Simulation summary

N dangling bond back-bonded to two Si with F added, near the interface of Si3N4 with the polar faces of Al0.25Ga0.75N, amorphous Si3N4 on Al0.25Ga0.75N(000-1) (N face), interface no. 2, 4.6 Å from the interface into the Si3N4
functional: r2SCAN meta-GGA
remark: one site in one model; shallow levels aren't counted; a lower structure may be missing; the passivant doesn't stay bonded at the defect; the defect moves or rebonds away from this site; a nearby site is lower; a lower state of another sort isn't counted; the carrier is trapped on other atoms nearby
equilibrium trap charge state with the Fermi level at Ev of Al0.25Ga0.75N: 1 e
stable charge state at the CBM of Al0.25Ga0.75N: -2 e